formula  case  theory  remark  bond dissociation energy D_0 [eV]
reaction Si2H5Cl(g) → SiH2Cl(g) + SiH3(g)  parent molecule: chlorodisilane  B2GP-PLYP-D3(BJ)//ωB97X-D3(BJ)  not checked against measurements  3.21
reaction GeH2(NH3)(g) → GeH2(g) + NH3(g)  -  CCSD(T)//ωB97X-D3(BJ)  not checked against measurements  0.88